crystal; symmetry; functional; average interband dielectric loss factor ε″ over the 800–2500 nm band
Pd8AlGe2; Immm, #71; r²SCAN; 36
Sc3Ni2Ru; P4/mmm, #123; r²SCAN; 33